Simulation summary

Calculations on a surface Ta atom (bonded to H and 10 Ta, and to N of the adsorbate; 0.1 Å above the adsorbate-free surface's top heavy atom) beside the adsorbed product of the step NH2* → NH* + H* (earlier: NH2 is adsorbed alone) on bare Ta(110) (coverage 0.81 per nm²) with RPBE ΔSCF on r²SCAN+rVV10 geometries (remark: the product may have lower forms) yield a Ta 4f7/2 binding energy (referenced to the Fermi level, calibrated to one measured line) of 22.17 eV and a ΔEB(Ta 4f7/2) relative to the substrate line of 0.61 eV.

With PBEsol ΔSCF on r²SCAN+rVV10 geometries, we obtain for a surface Ta atom (bonded to H and 3 N, and to O of the adsorbate; level with the adsorbate-free surface's top heavy atom) beside reacted acetic acid (split into C2H3O (on Ta), O (on Ta) and H (on Ta)) on bare θ-TaN(0001), ending in Ta (adsorbate coverage of 1.12 per nm²) (remark: its lab check passed, but had no case like this; the surface is metastable, as it has a lower form; its calibration, in a metal, may not carry over; other products may be lower) a Ta 4f7/2 binding energy (referenced to the Fermi level, calibrated to one measured line) of 23.04 eV.